Calculated properties

At the DFT-PBE level, SrCaTi2O6 in P4/mmm (at 2.5 GPa) shows an atomic volume of 11.8 A^3/atom.